Computed values

| Compound | Case | Theory | Remark | lg of the substrate-to-substrate uptake rate ratio, Co(0001) divided by HfO2, T = 250 °C |
|---|---|---|---|---|
| bare Co(0001) vs. a-HfO2 (6.7 OH/nm²) | initial uptake of MoO2Cl2 after the inhibitor (dimethylamino)trimethylsilane (100 Pa; a full layer wherever it stays), at 10 Pa precursor | transition-state theory on optB88-vdW//r²SCAN+rVV10 (no better than guessing on published processes) | r2SCAN+rVV10 missed its lab check on sticking probabilities; first steps on ideal surfaces, not a film's selectivity; one patch of a glass that a learned potential made; this approach missed its lab check on selectivity; uptake on Co(0001) is rough | 2.3 |